Simulation summary

| Crystal | System | Theory | Remark | Result |
|---|---|---|---|---|
| AlH(CH3)2(ads) + TiI4(ads) → AlH(CH3)2I(ads) + TiI3(ads) on Al-terminated γ-TiAl(110) | - | r2SCAN+rVV10//rev-vdW-DF2 | this method puts whole depositions too far uphill; the energy of spin polarization is rev-vdW-DF2's; an adsorbed state has a lower form, perhaps behind a barrier; an adsorbate has partly split; the slab's lower magnetic state isn't used | reaction energy relative to isolated adsorbed species, without coadsorbate interactions -1.56 eV |
| the reaction Al(N(CH3)2)F2* → AlF2* + N(CH3)2* on Al-terminated Al3Ta(110) | - | optB88-vdW//rev-vdW-DF2 | this method puts whole depositions too far uphill | reaction energy relative to isolated adsorbed species, without coadsorbate interactions 0.77 eV |
| amorphous SiO2 with 4.1×10¹⁴ OH/cm² | reaction [C4H12NSi]* + Mo(cht)(CO)3 → [C4H12NSi]Mo(cht)(CO)2* + CO (Mo(cht)(CO)3 = tricarbonyl(cycloheptatriene)molybdenum) at a full inhibitor layer of bis(dimethylamino)dimethylsilane (bound by SiMe2(NMe2)2 + H* → SiC4H12N* + C2H7N; 2.1 per nm²), less one molecule per cell,, supercell area of 1.45 nm² | HSE06-D3(BJ)//r2SCAN+rVV10 | not checked against measurements; one patch of a glass that a learned potential made; the reference layer relaxed to a lower form; the slab has a lower form | ΔE, separated reactants → adsorbed products 0.61 eV; ΔE, separated reactants → separated products 0.85 eV |
| reaction Ir(acac)(CO)2* + H* → Ir(CO)2* + Hacac* on Al/Ir-terminated IrAl(110) | Hacac: acetylacetone (enol), acac: acetylacetonate | r2SCAN+rVV10//rev-vdW-DF2 | this method puts whole depositions too far uphill | reaction energy relative to isolated adsorbed species, without coadsorbate interactions 0.12 eV |